We ran r2SCAN with HSE06 band edges on Pb substituting for Y (Pb_Y) in cubic Y2O3 (Ia-3, no. 206) (on the 8a site with 6 O neighbours at a mean 2.28 Å) (remark: a charge may not be stable; the carriers may be the host's own; this method missed its lab check) and found that its lowest stable charge is -3 e. When P substituting for S (P_S) in hawleyite (CdS) is calculated with DD-RSH-CAM (remark: this method missed its lab check), the lowest stable charge is -1 e. We ran DD-RSH-CAM on In substituting for Zr (In_Zr) in ZrHfO4 (Cmmm, no. 65) (remark: a lower state may be missing; a further charge may be stable; this method missed its lab check) and found that its lowest stable charge is -1 e. We ran DD-RSH-CAM on interstitial Mg (Mg_i) in ferroelectric NbLiO3 (remark: a lower state may be missing; a further charge may be stable; this method missed its lab check) and found that its lowest stable charge is 0.00 e. We ran DD-RSH-CAM on In substituting for As (In_As) in monoclinic As2Se3 (on the 4e site with 3 Se neighbours at a mean 2.42 Å) (remark: a further charge may be stable; a charge may not be stable; a lower state may be missing) and found that its lowest stable charge is -2 e. We ran DD-RSH-CAM on interstitial Ru in α-GeTe (R3m) (remark: a lower state may be missing; a charge may not be stable; a further charge may be stable; this method missed its lab check) and found that its lowest stable charge is -2 e. We ran r2SCAN with HSE06 band edges on interstitial Mn (Mn_i) in ferroelectric orthorhombic ZrO2 (remark: a lower state may be missing; the carriers may be the host's own; a charge may not be stable; a further charge may be stable) and found that its lowest stable charge is -3 e. We ran HSE06 on interstitial Cr (Cr_i) in In4AsP3 (P-43m, no. 215) (an ordered alloy) (remark: a lower state may be missing; a further charge may be stable; this method missed its lab check) and found that its lowest stable charge is 0.00 e. We ran r2SCAN+rVV10 with HSE06 band edges on Zn substituting for W (Zn_W) in 2H-WSe2 and found that its lowest stable charge is -2 e. We ran DD-RSH-CAM on Hf substituting for Al (Hf_Al) in α-Al2O3 (R-3c, no. 167) (remark: a charge may not be stable; a further charge may be stable; this method missed its lab check) and found that its lowest stable charge is -5 e. We ran r2SCAN with HSE06 band edges on Mo substituting for Hf (Mo_Hf) in monoclinic HfO2 (P2_1/c, no. 14) (remark: a charge may not be stable; a further charge may be stable) and found that its lowest stable charge is -4 e. We ran DD-RSH-CAM on interstitial Si in zinc-blende AlP (F-43m) (remark: a lower state may be missing; this method missed its lab check) and found that its lowest stable charge is 0.00 e. We ran DD-RSH-CAM on interstitial Ru in 2H-MoS2 (P63/mmc) (remark: a lower state may be missing; a charge may not be stable; this method missed its lab check) and found that its lowest stable charge is -2 e. When interstitial Zn (Zn_i) in Ge is calculated with r2SCAN with HSE06 band edges (remark: a lower state may be missing; this method missed its lab check), the lowest stable charge is 0.00 e. We ran DD-RSH-CAM on La substituting for W (La_W) in 2H-WS2 (remark: a charge may not be stable; this method missed its lab check) and found that its lowest stable charge is -3 e. We ran r2SCAN with HSE06 band edges on P substituting for O (P_O) in anatase TiO2 (remark: a charge may not be stable; a further charge may be stable; this method missed its lab check) and found that its lowest stable charge is -1 e. When interstitial Zn (Zn_i) in rutile MgF2 is calculated with HSE06 (remark: a further charge may be stable; a lower state may be missing; this method missed its lab check), the lowest stable charge is 0.00 e. We ran DD-RSH-CAM on Cu substituting for C (Cu_C) in 4H-SiC (P6_3mc, no. 186) (on the 2a site with 4 Si neighbours at a mean 1.89 Å) (remark: a further charge may be stable; a charge may not be stable; this method missed its lab check) and found that its lowest stable charge is -2 e. We ran r2SCAN with HSE06 band edges on interstitial Cr (Cr_i) in B-Ta2O5 (remark: a lower state may be missing; a further charge may be stable) and found that its lowest stable charge is 0.00 e. We ran r2SCAN with HSE06 band edges on interstitial Mo in α-Ga2O3 (R-3c) (remark: a lower state may be missing; a further charge may be stable) and found that its lowest stable charge is 1 e. We ran r2SCAN with HSE06 band edges on Fe substituting for Sc (Fe_Sc) in Al7ScN8 (Cm, no. 8) (an ordered alloy) (remark: this method missed its lab check) and found that its lowest stable charge is -1 e. When Ru substituting for La (Ru_La) in hexagonal La2O3 (P-3m1, no. 164) is calculated with HSE06 (remark: a further charge may be stable), the lowest stable charge is -3 e. We ran DD-RSH-CAM on interstitial F (F_i) in TiZrPb2O6 (R3m, no. 160) (remark: a lower state may be missing; a further charge may be stable; this method missed its lab check) and found that its lowest stable charge is -1 e. When C substituting for Ge (C_Ge) in cristobalite-like GeSe2 (I-42d, no. 122) is calculated with r2SCAN+rVV10 with HSE06 band edges (remark: a further charge may be stable; the carriers may be the host's own), the lowest stable charge is -2 e.